Compound  Symmetry  Case  Functional  Remark  net spin moment [μ_B/atom]
CrAl(010)  Pnma  4.1 Å thick film  MGGAC  doubtful  0.01